gas-phase dissociative ionization e⁻ + MoMe6 → MoMe5 + CH3⁺ + 2 e⁻
functional: ωB97M-V//ωB97X-D3(BJ)
remark: not checked against measurements
thermochemical threshold Eth(0 K): 10.64 eV

InGaZnO4 (amorphous, low density, 4.75 g/cm³), O atom (neighbours Ga at 1.82 Å (which has 4 O), Zn at 1.92 Å (4 O), In at 2.05 Å (5 O)), non-defective cell, melt-quench realization 3, spectrum broadened by 1 eV, photon energies calibrated using the experimental ZnO peak
functional: r²SCAN with a full core hole
remark: not checked against measurements; a learned potential made the glass
O K-edge XAS peak cross-section (1st of 4 peaks): 1.03 Mb
oxygen K-edge photoabsorption cross section at peak 2 of 4: 0.95 Mb
maximum cross-section of the 3rd of 4 peaks in the O K-edge absorption spectrum: 0.43 Mb
O K-edge NEXAFS peak height (absolute cross section, 4th of 4 peaks): 0.45 Mb

bare RuAl(110), surface Ru atom (bonded to H, 6 Al and 4 Ru, and to Si of the adsorbate; 0.1 Å above the adsorbate-free surface's top heavy atom) beside reacted SiHCl3 (split into Cl2Si (on Ru), H (on Ru) and Cl (on Al and Ru)), coverage 1.00 per nm²
functional: r²SCAN on r²SCAN+rVV10 geometries
remark: other products may be lower
Bader effective charge of ruthenium in the ground state: -1.83 e
QTAIM charge of Ru in the presence of the core hole, including the hole's charge: -1.69 e

Mo3Al (space group #223), freestanding 0.68-nm-thick (100)-oriented thin film, slab of 5 atomic layers ending in aluminum/molybdenum planes on both sides
functional: PBEsol + non-self-consistent spin-orbit coupling on rescaled r²SCAN geometries
remark: functionals differ widely on its moments
Fermi-level DOS per atom: 0.751 states/(eV atom)

the aqueous cleavage of the Si-Si bond of SiH2(OH)-Si(GeH3)3 (a cluster model of SiGe) by water, 3 further explicit waters, in pure water, an alternative to the lowest path found, associative path
functional: ωB97M-V/SMD//B3LYP-D4
remark: this method missed its lab check
largest free energy barrier at 25 °C measured from the reactants or any preceding minimum: 93.1 kJ mol⁻¹

the gas-phase silylation Al(CH3CH(CH3)O)(CH3)2 + Si2H6 → Al(CH3CH(CH3)O)(SiH3)(CH3) + SiH3CH3
functional: ωB97X-D3(BJ)
first reactant's reacting Al–C bond length: 1.95 Å
Mayer bond order of the reacting Al-C bond in the first reactant: 1.08
Al Hirshfeld charge (first reactant): 0.61 e
reactive silicon–silicon bond length in the second reactant: 2.33 Å
MBO of the reacting Si–Si bond in reactant 2: 0.95
Hirshfeld charge of the reacting Si atom in the second reactant: 0.2 e

Au2Bi (space group #227), structure optimized with r2SCAN
functional: PBEsol + Boltzmann transport with a constant mean free path
remark: the same calculation in r2SCAN missed its lab check
ordinary RH (295 K, B → 0): 2.32 ×10⁻¹⁰ m³/C

single Ag_Si defect 1.9 Å beneath the Si-terminated PtSi(011) surface, indices refer to a cell with b < a < c
functional: rev-vdW-DF2
remark: this method missed its lab check on pure metals
Ag_Si defect formation energy with chemical potentials from solid Ag and solid Si: 1.65 eV
E_seg (vs. equivalent site 5.1 Å deep, negative when this site is preferred): 0.46 eV

amorphous In-Ga-Zn oxide (In:Ga:Zn = 1:3:6), H atom (neighbours Ga at 1.61 Å (which has 4 O), Zn at 1.81 Å (4 O); nearest O at 2.32 and 2.48 Å) at an O vacancy holding one H (charge 0; as H on metal; the missing O was bonded to 1 Ga and 3 Zn; nearest metals Zn at 1.5 Å, Ga at 2.1 Å, Zn at 2.6 Å, Zn at 3.1 Å and Ga at 3.2 Å)
functional: DFT (r2SCAN)
remark: a learned potential made the glass; this form is never the stable one in HSE06
spin-up minus spin-down s-electron count in the atomic PAW sphere: 0.002 electrons

tmm adsorbed on N-terminated ε-TaN(10-11), tmm: trimethylenemethane
functional: RPBE//rev-vdW-DF2
remark: the same calculation in rev-vdW-DF2 missed its lab check
energy of formation from CH4(g) and H2(g): 3.45 eV

gaseous BO2⁺, cation of: boron dioxide
functional: ωB97M-V//ωB97X-D3(BJ)
GS spin multiplicity: 3

H-elimination step BH2OCH(CH2N(CH3)2)(CH3)(ad) → BHOCH(CH2N(CH3)2)(CH3)(ad) + H(ad) on Cu(111)
functional: rev-vdW-DF2
remark: not checked against measurements
reaction energy with each species adsorbed separately: 0.01 eV

the gas-phase dissociative ionization e⁻ + GaHEt → GaEt⁺ + H + 2 e⁻
functional: ωB97M-V//ωB97X-D3(BJ)
remark: not checked against measurements
thermochemical threshold Eth(0 K): 8.99 eV

bare W(110), bis(ethylbenzene)molybdenum adsorbed on a full inhibitor layer of bis(dimethylamino)dimethylsilane (bound by SiMe2(NMe2)2 → SiC4H12N* + C2H6N*; 1.3 per nm²), 1.48 nm² cell
functional: rev-vdW-DF2//r²SCAN+rVV10
remark: not checked against measurements; a structure isn't fully relaxed
energy change on adsorption of the intact molecule (negative if bound): -0.68 eV

BN(110) (space group #216), 19.1 Å thick slab, relaxed (1×1) surface cell, cleaved between planes 1.28 Å apart, both surfaces terminated by B and N, B atom 1.22 Å below the topmost atom
functional: DFT (r2SCAN)
outward displacement from the ideal bulk position: 0.06 Å
lateral atomic relaxation from the bulk-truncated position: 0.01 Å
net Bader charge: 2.24 e
d_min(B-N): 1.551 Å

hexafluorobutadiene adsorbed on bare Si(100), with buckled dimers (p(2×2)), coverage 0.85 per nm², intact
functional: r²SCAN+rVV10
remark: some Bader basins are ill defined
adsorbate net charge from Bader analysis: -2.62 e

reaction Sn(OH)2⁺(g) → Sn(OH)(g) + OH⁺(g)
functional: ωB97M-V//ωB97X-D3(BJ)
remark: not checked against measurements
ΔE_diss(0 K): 7.59 eV

antipolar Pbca polymorph of Hf0.5Zr0.5O2 containing 6.25% yttrium in its cation sublattice and 3.12% fluorine in its anion sublattice, fully relaxed Hf15Zr15Y2O62F2 supercell, one special quasi-random structure
functional: DFT (LDA)
remark: not checked against measurements
calculated band gap Eg (counting any defect levels): 3.98 eV

gas-phase dissociation V(OiPr) → V + OiPr
functional: r²SCAN-D4//ωB97X-D3(BJ)
remark: not checked against measurements; a ground state's spin is unsure
0 K bond dissociation energy: 4.44 eV

bare wurtzite ZnO(10-10), ordered monolayer of the phosphonic acid C12H27O3P (R-PO(OH)2 → RPO3H* + H*, R = dodecyl, H* on a surface anion), surface density 2.39 molecules per nm², 2 in each cell
functional: rev-vdW-DF2
remark: this kind of calculation missed its lab check; such tilts were far too large
average tail tilt angle from the surface normal: 65 degrees

interstitial H in amorphous In-Zn oxide (In:Zn = 2:1)
functional: HISS
remark: a learned potential made the glass; leaves out levels buried in the valence band; some of its traps are shallow in r2SCAN, and may ionise in a larger cell
SD over sites of the filled KS level of H, q = -1: 0.28 eV

the gas-phase reaction W(CO)5(NMe3) → W(CO)4(NMe3) + CO
functional: a collision-limit estimate on ωB97M-V//PBE0-D3(BJ)
remark: not checked against measurements
upper-limit estimate of log10(k∞ / s⁻¹) at T = 200 °C: 1.5
upper-limit estimate of log10(k∞ / s⁻¹) at T = 300 °C: 4.6
upper-limit estimate of log10(k∞ / s⁻¹) at T = 400 °C: 6.8

the gas-phase reaction W(OEt)6 → WH(OEt)5 + MeCHO
functional: PBE0-D3(BJ)
remark: not checked against measurements
single-step enthalpy barrier at 298 K: 215.8 kJ mol⁻¹
entropy of activation at 298 K and 1 bar (one step): -13 J/(mol K)

gaseous Co(allyl)⁺, doublet, cation of: (allyl)cobalt
functional: ωB97X-D3(BJ)
smallest cobalt–carbon internuclear separation (central atom to ligand): 2.011 Å
longest centre–ligand distance r_max(Co–C): 2.076 Å

an isolated pair of neutral B and S atoms, lowest electronic state found, head-on collision, by centre-of-mass energy
functional: scalar-relativistic MP2
remark: not checked against measurements
distance of closest approach at 1 eV: 1.209 Å
distance of closest approach at 3 eV: 1.172 Å
distance of closest approach at 10 eV: 1.079 Å
distance of closest approach at 30 eV: 0.928 Å
distance of closest approach at 100 eV: 0.679 Å
distance of closest approach at 300 eV: 0.4603 Å

Si_db (back-bonded to two Si and one Ge) in the vicinity of the interface of a nitrided SiO2 film on Si0.75Ge0.25(110) pseudomorphic to Si, 0.9 Å into the Si0.75Ge0.25 from interface 2, total charge 0, reaction: Si• + H2 → Si-H + H
functional: RPBE
remark: one path at one site in one model; the released atom ends up bonded, not free; the same calculation in HSE06 missed its lab check
relative energy of the initial state (zero: separated neutral dangling bond and H2 gas molecule): 0.12 eV
relative energy of the transition state (zero: separated neutral dangling bond and H2 gas molecule): 1.04 eV
EFS relative to neutral DB + H2(g): 0.56 eV
reaction energy from isolated reactants to isolated products: 1.32 eV

cubic AlAs, Sn_{Al}, q = +1, without phonon-carrier scattering
functional: HSE06 (partly with r²SCAN force constants) + T-matrix and Boltzmann transport
remark: the same calculation in r2SCAN missed its lab check on dopants that give free carriers; the defect's scattering is probably a little low
critical defect density nc for a 10% loss of lattice thermal conductivity (LTC) at 300 K: 3.5e+18 per cm³
critical defect density nc for a 50% loss of lattice thermal conductivity (LTC) at 300 K: 5.4e+19 per cm³

bare Pnma-NiSi(010) (shortest cell edge along b), surface Ni atom (bonded to 4 Si, and to Cl of the adsorbate; 0.2 Å above the adsorbate-free surface's top heavy atom) beside reacted GaCl3 (split into Cl2Ga (on Ni and Si) and Cl (on Si)), coverage 0.89 × 10¹⁴ cm⁻²
functional: PBEsol ΔSCF on r²SCAN+rVV10 geometries
remark: its lab check passed, but had no case like this; the thin slab distorts; the surface is metastable, as it has a lower form; other products may be lower
EB(Ni 2p3/2) − EB(substrate Ni 2p3/2): -0.88 eV

gaseous C2HF5⁺, doublet, cation of: pentafluoroethane
functional: ωB97X-D3(BJ)
q_Hirshfeld per F atom: 0.06 e
q_Hirshfeld(CH group): 0.40 e
Hirshfeld charge on the C atom not bonded to H: 0.34 e
Hirshfeld Nα − Nβ for each F atom: 0.10
Hirshfeld spin population on the CH group: 0.30
Hirshfeld spin population of the carbon atom with no attached hydrogen: 0.25

amorphous phase of In-Ga-Zn-O with 3:1:2 cation stoichiometry, O atom (bonded to 2 In and 1 Zn; 3.47 Å from the defect) at an O vacancy holding one H (charge +1; as H on metal; the missing O was bonded to 1 In and 3 Zn; nearest metals Zn at 2.0 Å, In at 2.1 Å, Zn at 2.4 Å, Zn at 2.5 Å and Zn at 3.4 Å)
functional: DFT (r2SCAN)
remark: not checked against measurements; a learned potential made the glass; without the cell's charged background, about 0.2 eV higher per unit of positive charge; with the core hole its sign may differ
initial-state O 1s core-level binding energy shift relative to the O average in the defect-free film: 0.14 eV
initial-state O 1s core-level shift (CLS) from the same atom's binding energy in the pristine structure: 0.02 eV

tetragonal (P42/nmc) Hf0.5Zr0.5O2 with uncompensated O vacancies on 1.56% of the O sites, lattice-matched to the polar phase's (111) plane under +2% biaxial strain, own minimum-energy orientation, cation disorder from a single Hf16Zr16O63 SQS
functional: r²SCAN+rVV10
remark: the tetragonal cell is distorted, and is tetragonal only on average
crystal volume per cation-sublattice site: 33.91 Å3
half the trace of the in-plane stress tensor (tensile positive): 1.3 GPa

gas-phase protolysis Ir(MeCp)(cod) + CH3OH → Ir(CH3O)(cod) + MeCpH, MeCpH: 1-methylcyclopentadiene, cod: 1,5-cyclooctadiene
functional: transition-state theory with Eckart tunneling on PBE0-D3(BJ)//ωB97X-D3(BJ)
remark: the same calculation in ωB97M-V missed its lab check on rates; part of the path wasn't followed, so the barrier may be higher
log10(k∞/cm³ molecule⁻¹ s⁻¹) at 100 °C: -34.1
log10(k∞/cm³ molecule⁻¹ s⁻¹) at 200 °C: -28.5
log10(k∞/cm³ molecule⁻¹ s⁻¹) at 300 °C: -25.0
log10(k∞/cm³ molecule⁻¹ s⁻¹) at 400 °C: -23.0